compound	symmetry	case	method	result
GaIn5PSb5	Cm	neutral In-site vacancy (site 5 of 5), 36-site supercell	MS1	calculated gap between filled and empty levels 0.000 eV
LiRbCl2	Cmcm	-	HSE	energy of formation -2.02 eV per atom